First-principles data

AlN(10-10), with one NH2 on each top Al and one H on each top N, band of the rock of NH2 bonded to Al (mixed with the wag of NH2 bonded to Al; the lower in wavenumber of 2 such; one mode per cell) at the reacting site after the step N-H* + Hf(NMe2)4 → N-Hf(NMe2)3* + HNMe2, 0.9 nm² cell; PBEsol (remark: the product may have lower forms; less sure, as it couples to atoms that were held); harmonic vibrational frequency 641 cm⁻¹
HfZrO4 (Pc), Ga on Hf's site next to a vacancy of O, polar orthorhombic phase, Hf and Zr in alternate (001) planes, charge -3, on the O site with 2 Hf at 2.04 to 2.14 Å and 1 Zr at 2.17 Å; r²SCAN (remark: such values missed their lab check); initial-state O 1s core-level binding energy shift relative to the pristine crystal for an atom 2.1 Å from the defect center -0.24 eV; initial-state O 1s core-level binding energy shift relative to the pristine crystal for an atom 2.3 Å from the defect center -0.47 eV; oxygen 1s initial-state core-level shift (CLS) in binding energy with respect to the pristine crystal, for the one atom with the lower value among 2 inequivalent types 2.8 Å from the center of the defect -0.98 eV; initial-state ΔEB(O 1s) w.r.t. perfect crystal (one atom at r = 2.8 Å from defect center, higher-valued of 2 site types at this r) -0.89 eV; initial-state O 1s core-level binding energy shift relative to the pristine crystal for an atom 3.0 Å from the defect center -0.25 eV; O 1s BE shift vs. the defect-free crystal in the initial-state approximation (single atom 3.2 Å from the defect centre, 3rd highest in value of 3 environments at this distance) -1.00 eV
protolysis reaction Ti(CH3)Cl3(g) + (CH3)2NNH2(g) → Ti(CH3N(CH3)NH)(CH3)Cl2(g) + HCl(g); transition-state theory with Eckart tunneling on r2SCAN-D4//ωB97X-D3(BJ) (remark: the same calculation in ωB97M-V missed its lab check on rates); log₁₀ of the rate coefficient in cm³ molecule⁻¹ s⁻¹ at 100 °C in the high-pressure limit -18.2; log₁₀ of the rate coefficient in cm³ molecule⁻¹ s⁻¹ at 200 °C in the high-pressure limit -17.7; log₁₀ of the rate coefficient in cm³ molecule⁻¹ s⁻¹ at 300 °C in the high-pressure limit -17.3; log₁₀ of the rate coefficient in cm³ molecule⁻¹ s⁻¹ at 400 °C in the high-pressure limit -17.1
monoclinic HfO2 (P21/c), Sn on Hf's site next to interstitial H, net spin 0 μB at charge -1 and 1 μB at charge -2, in a metastable form at charge -2; r²SCAN (remark: one charge is never the lowest (negative U); the pair isn't bound at some charges; such values missed their lab check); E(q = -1, Req of q = -2) − E(q = -1, Req of q = -1) 1.17 eV; Huang–Rhys factor on the q = -1 potential energy surface, starting from the q = -2 structure 22; ħΩ (charge -1, -1/-2 configuration coordinate) 47 meV; ħΩ (charge -2, -1/-2 configuration coordinate) 38 meV
first transition state in the aqueous cleavage of the Sn-O bond of Sn(OH)3-OSn(OH)3 (a cluster model of SnO2) by acetic acid, 3 further explicit waters, etchant at 1 mol/L, a path on which the metal first binds the new group; at this point: Sn-O forms; ωB97M-V/SMD//B3LYP-D4; Sn-O Wiberg bond order (forming bond) 0.11
SiH2Cl adsorbed on the CH3O-precovered Si-terminated TaSi2(10-12) surface (7.9 CH3O/nm²), slab area 1.53 × 10⁻¹⁴ cm² per cell; rev-vdW-DF2 (remark: the surface itself rearranges; the layer rearranges into a lower form than its reference; the layer has a lower arrangement that the search missed; the search may have missed a lower arrangement of the layer; may include a further rebuilding of the surface); shortest Si(adsorbate)–Si(surface) bond length 2.31 Å; closest Si(ads)–Ta(surf) contact 2.78 Å; closest H(ads)–Ta(surf) contact 1.96 Å; d_max(Si-H) within the adsorbate 1.59 Å; Si–Cl bond length in the adsorbate 2.15 Å
amorphous Ga-Zn oxide (Ga:Zn = 1:1), O atom (neighbours Ga at 1.91 Å (which has 4 O), Ga at 1.92 Å (4 O), Ga at 1.98 Å (4 O); 2.19 Å from the defect) at an O vacancy (charge +2; the missing O was bonded to 3 Ga; nearest metals Ga at 1.8 Å, Ga at 1.8 Å, Ga at 2.3 Å, Zn at 3.3 Å and Zn at 3.4 Å); r2SCAN with a full core hole (remark: such values missed their lab check; a learned potential made the glass; includes a lasting rearrangement of the glass); O K-edge NEXAFS onset shift referenced to the same atom without the defect 0.18 eV; shift in the center of gravity of the O K-edge absorption relative to the same atom without the defect -0.35 eV
Si(001) with an overlayer of SiO2, O atom (bonded to 2 Si at 1.62 to 1.63 Å with an angle of 129°; 4.1 Å from the defect's centre; 2.1 Å into the amorphous SiO2 from the interface) at an O dangling bond (backed by one Si) with added CH3 (charge 0; 4.8 Å into the amorphous SiO2 from the interface) in a stack; PBEsol ΔSCF on HSE06 geometries (remark: atoms' shifts narrowly missed their lab check; one small model of the interface); O 1s core-electron binding energy shift (ΔCEBE), zeroed at the interior average of the amorphous SiO2 film without the defect -0.59 eV; initial-state (IS) core-level shift ΔEIS of O 1s, with the mean binding energy inside the defect-free amorphous SiO2 taken as zero -0.03 eV; ΔBE(O 1s), final-state component, w.r.t. avg. BE inside defect-free a-SiO2 -0.56 eV
α-cristobalite SiO2(101) surface with 4.9 single silanol groups per nm², band of the Si-O stretch of OH bonded to Si (mixed with the bend of OH bonded to Si; motion of the slab's own bonds; the higher in wavenumber of 2 such; one mode per cell) at the reacting site before the step O-H* + Ir(MeCp)(chd) → O-Ir(chd)* + MeCpH (chd = 1,3-cyclohexadiene), computational cell 1.6 nm² in area; PBEsol (remark: such values missed their lab check in r2SCAN+rVV10); harmonic vibrational frequency 951 cm⁻¹
bare SnO2(110) in the rutile structure, ordered monolayer of the thiol C6H5F9S (R-SH → RS* + H*, R = 1H,1H,2H,2H-perfluorohexyl, H* on a surface anion), coverage 2.33 molecules nm⁻², 1 per surface cell; rev-vdW-DF2 (remark: this kind of calculation missed its lab check; sensitive to the slab's thickness; such tilts were far too large); tilt angle of the tails relative to the surface normal 60 °
the reaction CHCHCHCHCCH* → CHCHCH* + CHCCH* on Hf/N-terminated HfN(100); RPBE//rev-vdW-DF2 (remark: not checked against measurements); reaction energy relative to isolated adsorbed species, without coadsorbate interactions 0.25 eV
subsurface O interstitial in NiSi(010) (Ni/Si termination), cell axes ordered b < a < c, 5.2 atoms/nm² of O (3 per cell), weakest-bound adatom at its most stable site no deeper than 2.15 Å, remaining adatoms on the surface; BEEF-vdW on rescaled rev-vdW-DF2 geometries (remark: the same calculation in rev-vdW-DF2 missed its lab check on pure metals; a whole plane shifted sideways, so it may depend on the slab's size; metastable, as a structure with a displaced host atom lies lower); energy with respect to surface-adsorbed O 1.90 eV
a shorted capacitor of wurtzite GaN (0001) between V-ended VN(111) electrodes, 8 cation planes thick, rock-salt VN strained to fit the film, single domain, at the interface that the polarization points toward; r2SCAN+rVV10 (remark: not checked against measurements; an interface reacted; the film reconstructed here); out-of-plane separation Δz between the film's outermost cations and the electrode's terminating plane 2.59 Å; first-layer buckling of the electrode 0.38 Å; electrode Bader charge (half nearest the interface) 5.17 e/nm²; Bader atomic charge averaged over the film's outermost N atoms -1.54 e; maximum N–cation rumpling at the film's termination (positive for N outward) 1.48 Å
C-type Dy2O3, Be_Dy center, at the 8a Wyckoff position with 6 O nearest neighbours, average distance 2.28 Å; DD-RSH-CAM (remark: this charge state isn't settled); nearest-neighbour distance dNN of Be (neighbour: O), charge +3 1.62 Å; off-centre displacement of the Be atom at charge +3 0.91 Å; nearest-neighbour distance dNN of Be (neighbour: O), charge +2 1.61 Å; off-centre displacement of the Be atom at charge +2 0.91 Å; nearest-neighbour distance dNN of Be (neighbour: O), charge 0 1.58 Å; off-centre displacement of the Be atom at charge 0 1.06 Å
bond-breaking step CH3CH2OH* → CH3CH2O* + hydrogen adatom on rhodium (111) with a preadsorbed PF3 density of 3.0 nm⁻², slab area 1.01 × 10⁻¹⁴ cm² per cell; RPBE//rev-vdW-DF2; activation energy of the reverse reaction from the separately adsorbed products 0.94 eV; transition-state destabilisation relative to the clean surface, both energies referenced to the gas (positive = less stable) 0.07 eV
a single Al adatom at an A step (with a square microfacet) of Zn(0001); transition-state theory on r2SCAN+rVV10 (remark: this method missed its lab check on barriers; the search for paths was incomplete; the adatom is metastable, as it's lower once it enters or rearranges the surface; a saddle lies slightly off the traced path; the prefactor is assumed, and may be tenfold off; only a scale, as the barrier is under 3 kT); per-path rate constant for interlayer exchange down the step at 25 °C 3.5e+11 s⁻¹; per-path rate constant for interlayer exchange down the step at 100 °C 5.2e+11 s⁻¹; per-path rate constant for interlayer exchange down the step at 250 °C 8.2e+11 s⁻¹; per-path rate constant for interlayer exchange down the step at 400 °C 1.1e+12 s⁻¹